Calculated properties

A neutral Al vacancy defect in indium aluminum sulfide (InAlS3) [P6_3/mmc, no. 194] (30 atoms per supercell) was studied in DFT (LDA), where its mean outward shift of the defect site's first shell of neighbours equals -0.029 Å and its largest shift of a host atom equals 0.051 Å.
A neutral Mo-on-Te antisite defect in 2H-MoTe2 (+1% biaxial strain in the (0001) plane, 24-atom supercell) was studied in rev-vdW-DF2, where its mean outward shift of the defect site's first shell of neighbours equals -0.138 Å and its largest shift of a host atom equals 0.141 Å.
A neutral Ta vacancy defect in tantalum oxide (Ta2O5) [Cmmm, no. 65] (28 atoms per supercell) was studied in DFT-PBE, where its mean outward shift of the defect site's first shell of neighbours equals -0.080 Å and its largest shift of a host atom equals 1.284 Å.
Within DFT-PBEsol, a neutral Mg-on-Pt antisite defect (next to 2 Li, 2 Mg and 8 Pt) in Li-Mg-Pt compound LiMgPt4 [P-6, no. 174] (36 atoms per supercell) is found to have a mean outward shift of the defect site's first shell of neighbours of 0.018 Å and a largest shift of a host atom of 0.088 Å.
Within PBE+D3(BJ), a neutral Se vacancy defect (site 2 of 2) in In4TeSeS2 [P3m1, no. 156] (48 atoms per supercell) is found to have a mean outward shift of the defect site's first shell of neighbours of -0.397 Å and a largest shift of a host atom of 0.398 Å.
Within DFT-PBEsol, a neutral Ag vacancy defect in silver tantalum sulfide (AgTaS3) [Cmcm, no. 63] (30 atoms per supercell) is found to have a mean outward shift of the defect site's first shell of neighbours of -0.022 Å and a largest shift of a host atom of 0.071 Å.
A neutral Mo-on-Si antisite in MoNiSi [F-43m] (24-atom cell) was studied in DFT-PBEsol, where its mean outward shift of the defect site's first shell of neighbours equals 0.178 Å and its largest shift of a host atom equals 0.178 Å.
A neutral S vacancy (next to 1 Si and 2 Sn) in SnSiS2Se2 [Pm] (24-atom cell) was studied in PBE+D3(BJ), where its mean outward shift of the defect site's first shell of neighbours equals 0.041 Å and its largest shift of a host atom equals 0.709 Å.
Within DFT-r2SCAN, a neutral Al vacancy defect (4-fold site) in theta-Al2O3 (30 atoms per supercell) is found to have a mean outward shift of the defect site's first shell of neighbours of 0.094 Å and a largest shift of a host atom of 0.153 Å.
A neutral Ge-on-Se antisite defect in Sn2GeSeTe2 [P3m1, no. 156] (24 atoms per supercell) was studied in DFT-PBEsol, where its mean outward shift of the defect site's first shell of neighbours equals -0.116 Å and its largest shift of a host atom equals 0.161 Å.
Within DFT-PBE, a neutral Sc vacancy (site 4 of 4) in ScAlN2 [P3m1] (48-atom cell) is found to have a mean outward shift of the defect site's first shell of neighbours of 0.045 Å and a largest shift of a host atom of 0.215 Å.
A neutral Zn-on-Cd antisite defect in cadmium zinc selenide (CdZnSe2) [P-4m2, no. 115] (32 atoms per supercell) was studied in DFT-PBEsol, where its mean outward shift of the defect site's first shell of neighbours equals -0.147 Å and its largest shift of a host atom equals 0.147 Å.
A neutral In-on-Al antisite defect in indium scandium aluminum oxide (In2ScAlO6) [P-6m2, no. 187] (40 atoms per supercell) was studied in DFT-PBEsol, where its mean outward shift of the defect site's first shell of neighbours equals 0.177 Å and its largest shift of a host atom equals 0.186 Å.
Within DFT-r2SCAN, a neutral In vacancy defect in indium aluminum gallium oxide (InAl2GaO6) [R3, no. 146] (40 atoms per supercell) is found to have a mean outward shift of the defect site's first shell of neighbours of 0.091 Å and a largest shift of a host atom of 0.236 Å.
A neutral Nb vacancy defect in niobium molybdenum germanide (NbMoGe4) [Pmc2_1, no. 26] (24 atoms per supercell) was studied in DFT-PBEsol, where its mean outward shift of the defect site's first shell of neighbours equals -0.020 Å and its largest shift of a host atom equals 0.297 Å.
Within DFT-r2SCAN, a neutral Pd vacancy defect in titanium iridium palladium silicide (Ti2IrPdSi4) [Pm, no. 6] (32 atoms per supercell) is found to have a mean outward shift of the defect site's first shell of neighbours of -0.172 Å and a largest shift of a host atom of 0.492 Å.